First-principles data

1. WBaN3 [P21/c, #14]: DFT (r2SCAN) conduction-band density of states effective mass 3.34 m₀, hole density-of-states effective mass 3.75 m₀, closest approach in energy of the next band to the lowest conduction band in the vicinity of the CBM 0.00 eV, electron effective mass in the lightest direction 0.46 m₀, effective electron mass mn* in the direction of largest mass 3.13 m₀, magnitude of the exchange splitting of the conduction band edge 0.00 eV